Calculated properties

* the gas-phase protolysis InCp + HCOOH → In(HCOO) + CpH: ωB97M-V//ωB97X-D3(BJ) (remark: this method missed its lab check on activation energies) activation enthalpy at 298 K (from separated reactants, singlet path) 51.2 kJ/mol
* perovskite-structured GdScO3, (001) layer biaxially strained by -2%, P21/m space group, pseudocubic a axis no longer than b: PBEsol on r²SCAN+rVV10 geometries (remark: not checked against measurements) mean Born effective charge of Gd along a 4.03 e, mean Born effective charge of Gd along b 3.54 e, mean Born effective charge of Gd along c 4.06 e, mean Born effective charge of Sc along a 4.17 e, mean Born effective charge of Sc along b 3.95 e, mean Born effective charge of Sc along c 4.00 e
* e + Zn(NH2)2 → NH2 + Zn(NH2)+ + 2e (dissociative ionization, gas phase): CCSD(T)//ωB97X-D3(BJ) (remark: not checked against measurements) thermochemical threshold energy at 0 K 11.70 eV
* wurtzite GaN with In on 8.33% of the cation sites, (0001) film at +2% biaxial strain, one quasi-random Ga44In4N48 cell: DFT-PBEsol (remark: not checked against measurements) static permittivity perpendicular to c (at fixed strain) 11.17, static permittivity along c (at fixed strain) 11.91
* h-boron nitride, chlorine substituting for nitrogen: DD-RSH-CAM (remark: a further charge may be stable) highest stable charge 2 e, lowest stable charge -2 e
* wurtzite GaN (P63mc), Rh on Ga's site: DD-RSH-CAM distance from the Rh atom to its nearest neighbour, N (charge -1) 2.12 Å, displacement of the Rh atom from the lattice site (charge -1) 0.03 Å
* hafnon (hafnium orthosilicate), vacancy-mediated chlorine diffusion on the oxygen sublattice, path: the lowest for long-range travel, charge +3: DFT-r2SCAN (remark: a rival form or path lies close; not checked against measurements) migration volume (positive if pressure raises the barrier) 3.0 Å³, slope of the migration barrier with tensile biaxial strain in the (001) plane -21 meV/%, slope of the migration barrier with tensile strain under uniaxial stress along [100] (minimum over orientations) -158 meV/%, slope of the migration barrier with tensile strain under uniaxial stress along [100] (maximum over orientations) 139 meV/%
* InGaZnO4 in the amorphous phase, O atom (bonded to 3 In and 1 Zn; 3.39 Å from the defect) at interstitial H (charge -1; as H on metal; nearest metals Zn at 1.7 Å, In at 1.8 Å, Ga at 2.9 Å, Zn at 3.0 Å and In at 3.2 Å): LAK on r²SCAN geometries (remark: such values missed their lab check; a learned potential made the glass; usually not the lowest form at this charge; includes a lasting rearrangement of the glass; the sign means little, as η is near 1) quadrupole coupling C_Q of ¹⁷O -1.66 MHz
* wurtzite AlN(0001) slab between two WSi2(110) contacts held at equal potential, 8 cation planes thick, tetragonal WSi2 strained to fit the film, abrupt single-domain model: RPBE on r²SCAN+rVV10 geometries (remark: not checked against measurements; an electrode reconstructed) out-of-plane electric field in the film (negative if it opposes the polarization) 1.8 MV/cm
* ZnF2(110) slab, ligand transfer F* + HCl → Cl* + HF, which hands Cl to a top Zn atom (originally bonded to 5 F), lateral cell area of 1.65 nm²: RPBE//r²SCAN+rVV10 (remark: not checked against measurements) reaction energy (from the separated reactants to the separated products) 0.05 eV, reaction energy (from the separated reactants to the adsorbed products, before desorption) -0.26 eV, desorption energy of the gaseous product 0.31 eV, reaction energy (from the separated reactants to the separated products, in the surface's lowest form found) -0.08 eV
* reaction of [Zn(H2O)6]²⁺ with CH4N2O in water to give [Zn(CH4N2O)(H2O)5]²⁺ and H2O, ligand, in any protonation state: urea: PBE0-D3(BJ)/SMD//B3LYP-D4 with no outer waters (remark: the same calculation in ωB97M-V/SMD missed its lab check; the method's mean absolute error on like measurements is 8.8 log units) log10 of the binding constant at 25 °C 0.5
* zinc-blende AlP (F-43m), Fe on Al's site: r²SCAN with HSE06 band edges (remark: this method missed its lab check on levels) zero phonon line (hole capture at charge -1) 1.54 eV, relaxation energy (hole capture at charge -1) 0.12 eV, emission width at 300 K (hole capture at charge -1) 0.18 eV